Simulation summary

With PBEsol+D3(BJ), we obtain for a (010) film of K2NaGaAs2 (about 7 Å thick) an E_vac − E_CBM of 1.44 eV.

Calculations on a 2D form of CoTeI with HISS yield an E_vac − E_CBM of 3.74 eV.

Calculations on the (11-20) surface of ZnReF6 [R-3] (12.9 Å film) with r2SCAN meta-GGA yield an E_vac − E_CBM of 4.77 eV.

With DFT-LDA, we obtain for the (11-20) surface of Sr2SbBr [No. 166] (11.9 Å thick film) an E_vac − E_CBM of 3.35 eV.

Calculations on the (11-20) surface of Zn4BeS5 [No. 160] (5.6 Å thick film) with HSE06 hybrid DFT yield an E_vac − E_CBM of 3.25 eV.

Calculations on the (010) surface of Sr6SeTe5 [C2/m] (6.9 Å film) with HSE06 hybrid DFT yield an E_vac − E_CBM of 2.60 eV.

Calculations on a 2D form of Pt2SnTiSe8 [No. 8] (layer count 2) with r2SCAN+D3(BJ) yield an E_vac − E_CBM of 4.95 eV.

With DFT-LDA, we obtain for the (010) surface of Sc4GaN5 [Immm] (8.9 Å film) an E_vac − E_CBM of 3.46 eV.